[r2SCAN+rVV10] TiTc(100) (Pm-3m)/TaC(100) (Fm-3m): ideal work of separation = 6.02 J/m2, closest atomic contact across the interface = 2.02 Å, contact potential difference (CPD) = 0.46 eV
[r2SCAN+rVV10] Hf(10-10) (P63/mmc)/Bi2MgO6(100) (P42/mnm) (remark: this method failed a lab check: work of separation): ideal work of separation = 10.56 J/m2
[r2SCAN+rVV10] Fm-3m CaSe(100) on F-43m AlSb(110): ideal work of separation = 0.52 J/m2, closest atomic contact across the interface = 2.53 Å, interfacial dipole energy = -1.22 eV
[r2SCAN+rVV10] P41212 TeO2(101) on F-43m ZnTe(110): ideal work of separation = 0.26 J/m2, closest atomic contact across the interface = 1.95 Å, interfacial dipole energy = -0.75 eV
[r2SCAN+rVV10] HfZrO4(001) (P21) [ferroelectric hafnia (100)]/LiCl(100) (Fm-3m): ideal work of separation = 1.15 J/m2, closest atomic contact across the interface = 1.86 Å, interfacial dipole energy = 0.97 eV
[r2SCAN+rVV10] I4/mmm Mn2Au(001) on Fm-3m MgO(100) (remark: this method failed a lab check: work of separation): ideal work of separation = 0.73 J/m2
[r2SCAN+rVV10] Ta(110) on Ti-terminated TiB2(0001) (remark: this method failed its lab check): ideal work of separation = 5.15 J/m2, adhesion energy W_ad (capped at twice the metal's surface energy) = 5.15 J/m2, contact angle = 37 degrees
[r2SCAN+rVV10] Zn2SnO4(011) (Imma) [spinel (111)]/InVO4(011) (Cmcm): ideal work of separation = 2.02 J/m2, closest atomic contact across the interface = 1.86 Å, interfacial dipole energy = 0.43 eV
[r2SCAN+rVV10] Ti3AlN(111) (Pm-3m)/Sr3V2O8(0001) (R-3m) (remark: this method failed a lab check: work of separation): ideal work of separation = 1.61 J/m2
[r2SCAN+rVV10] CaP(10-10) (P-62m)/Ho2O2Se(01-11) (P-3m1): ideal work of separation = 1.20 J/m2, closest atomic contact across the interface = 2.31 Å, interfacial dipole energy = -0.55 eV
[r2SCAN+rVV10] MgB2(0001) (P6/mmm)/Al2O3(0001) (R-3c) (remark: this method failed a lab check: work of separation): ideal work of separation = 1.50 J/m2
[r2SCAN+rVV10] ScPt(110) (Pm-3m)/ZnGeN2(010) (Pna21) (remark: this method failed a lab check: work of separation): ideal work of separation = 3.28 J/m2
[r2SCAN+rVV10] MgAu(100) (Pm-3m)/ZrO2(100) (Pca21) (remark: this method failed a lab check: work of separation): ideal work of separation = 1.35 J/m2
[r2SCAN+rVV10] Nb3Sn(111) (Pm-3n)/Bi2O2Se(101) (I4/mmm) (remark: this method failed a lab check: work of separation): ideal work of separation = 2.86 J/m2
[r2SCAN+rVV10] SrY2O4(100) (Pnma)/CaGeN2(110) (I-42d): ideal work of separation = 1.28 J/m2, closest atomic contact across the interface = 1.93 Å, interfacial dipole energy = -1.54 eV
[r2SCAN+rVV10] CaSnO3(100) (Pnma)/La2Zr2O7(110) (Fd-3m): ideal work of separation = 1.20 J/m2, closest atomic contact across the interface = 2.11 Å, interfacial dipole energy = 0.91 eV